cubic Co7V in Fm-3m, No. 225, neutral vanadium-on-Co antisite (next to 12 Co), Co-rich limit, 32-atom supercell / r²SCAN (remark: doubtful) / formation energy: -0.29 eV
tetragonal Zn3Au2Nb in P4/mmm, No. 123, neutral N interstitial defect (N(i)), supercell size: 24 atoms, reference: pure elements / HSE06 (remark: doubtful: it includes the strain energy of another functional's geometry) / formation energy: -0.46 eV
CuIrGeS4 in Imma, neutral H interstitial, 28-atom cell, from the pure elements / HSE06 (remark: doubtful: it includes the strain energy of another functional's geometry) / formation energy: 1.54 eV
tetragonal Ir12Hf3Sc in P4/mmm, No. 123, neutral H interstitial defect (H(i)), supercell size: 32 atoms, reference: pure elements / vdW-DF2 (remark: doubtful: it includes the strain energy of another functional's geometry) / formation energy: 0.69 eV
ZrPd2Si2 in I4/mmm, neutral Si vacancy, 25-atom cell, from the pure elements / r²SCAN / formation energy: 2.12 eV
rhombohedral Pd3Mg4 in R-3, No. 148, neutral H interstitial defect (H(i)), Pd-rich limit, 28-atom supercell / PBEsol / formation energy: -0.10 eV
TiHfCN in Pmm2, neutral Ti-on-Hf antisite (next to 2 C and 4 N), 32-atom cell, from the pure elements / PBEsol / formation energy: 0.21 eV
cubic perovskite CuKF3, neutral vacant Cu site (VCu), supercell size: 40 atoms, reference: pure elements / PBEsol / formation energy: 1.60 eV